Formula & Symmetry & System & Method & Remark & Result \\
\hline
Zn3CdSe8 & R-3 & - & PBEsol & - & harmonic average of the effective mass of holes over crystal directions 0.351 m₀; shear modulus (VRH average) 26.93 GPa; Hill-averaged Young's modulus 71.16 GPa; highest Γ-point phonon frequency of the simulation cell 262.0 cm-1; mixing energy relative to CdSe$_2$ and ZnSe$_2$ in the Pa-3 structure 3.800 meV/atom; ν$_H$ 0.321 \\
WMo$_2$ReB$_8$ & Pm, monoclinic & - & PET-MAD-S 1.6 (machine-learned potential) & - & shear modulus (VRH average) 190.7 GPa; Hill-averaged Young's modulus 462.4 GPa; highest Γ-point phonon frequency of the simulation cell 888.0 cm-1; mixing energy relative to MoWB$_4$ and ReMoB$_4$ in the R3m structure -0.269 meV/atom; ν$_H$ 0.212; speed of sound (longitudinal, polycrystalline) 7.257 km/s \\
Ge (germanium) & P-3m1, trigonal & substitutional vanadium, 1 of 36 replaced & HSE06 & doubtful: the moment doesn't fit the electron count, so bands are partly filled on this k-mesh & calculated largest energy gap near the Fermi level 0.464 eV; calculated gap between the highest occupied and lowest unoccupied levels 0.000 eV; M$_{tot}$ per cell 2.5 μB; max. atomic spin moment m$_s$ 2.185 μB \\
Rb2LiAlF6 & P-3m1 & Si substituting for Al, 1 in 6 & PBEsol & doubtful & M$_{tot}$ per cell 0.101 μB; max. atomic spin moment m$_s$ 0.002 μB \\
Zn$_3$RhCa$_2$ & P6$_3$/mmc, hexagonal & - & BEEF-vdW & doubtful: it includes the strain energy of another functional's geometry & formation energy from the elements -0.41 eV/atom \\
InPd$_4$PtGe & P4/mmm, tetragonal & - & PBEsol & - & mean density of states in a window of roughly ±0.4 eV centred on E$_F$ 0.493 states/eV per atom \\
alpha′-alane & - & germanium dopant on an aluminum site ($\mathrm{Ge_{Al}}$) (site 1 of 2), 1 of 18 replaced & HSE06 & doubtful: it includes the strain energy of another functional's geometry & substitutional energy 3.23 eV \\
CsI$_4$ & P2$_1$/c, monoclinic & (001) face, 20.4 Å thick & TM & - & E$_{vac}$ − E$_{VBM}$ 5.46 eV \\